First-principles data

Q: What does r²SCAN give for diffusion of the interstitial Cl in bulk WC-type TaN (remark: not checked against measurements; the defect's lowest form includes an antisite, and might come apart; some host atoms leave their sites in the lowest form)?
A: The energy barrier for migration is 4.17 eV.